First-principles data

Fr₂KNiF₆ [I4/mmm, #139], Niᵢ[0], 30-atom supercell
functional: DFT-HSE06
theoretical HOMO-LUMO gap: 0.000 eV
total spin moment ms of the cell: 7 μ_B
maximum spin magnetic moment on a single atom: 1.785 μ_B

Be₁₂Nb [I4/mmm, #139], Nb_Be[0] (12-fold site), Nb-rich case, periodic cell with 52 atoms
functional: BLYP
remark: doubtful: it includes the strain energy of another functional's geometry
ΔEf: 3.97 eV

ZrSe2 [P63mc]
functional: TASK
directionally averaged hole effective mass (harmonic mean): 0.331 m_e

Mg₂MnI₆ [P3̄1m, #162], 2D sheet, 2-layer
functional: rVV10
ionization energy: 5.81 eV